First-principles data

- bare Mo(110), reaction Al(iBu)3 → Al(iBu)2* + iBu* (Al(iBu)3 = triisobutylaluminium), 1.54 nm² cell: r2SCAN+rVV10 transition-state Bader charge of the reacting Mo atom 0.08 e, transition-state Bader charge of the reacting Al atom 1.86 e, transition-state Bader charge of the reacting C atom -0.49 e
- MgO in #225, point defect F_O, charge +1, no free-carrier scattering, 1e20 defects/cm³: r2SCAN + T-matrix and Boltzmann transport (remark: this method missed its lab check on dopants that give free carriers; the defect's scattering is probably a little low) κph at T = 200 K 78.1 W m-1 K-1, κph at T = 400 K 36.0 W m-1 K-1, κph at T = 600 K 22.8 W m-1 K-1